| crystal | symmetry | case | functional | density of states within about 0.4 eV of the Fermi level [states/eV per atom] |
|---|---|---|---|---|
| Zr2NbCN2 | I4/mmm | - | HSE06 | 0.265 |
| CrRh5 | Amm2 | - | r2SCAN+rVV10 | 1.121 |
| WTaZr2C4 | P2/m, no. 10 | - | rev-vdW-DF2 | 0.304 |
| Pd4BaB | Pnma, no. 62 | neutral palladium interstitial, 24 atoms per supercell | PBEsol | 0.296 |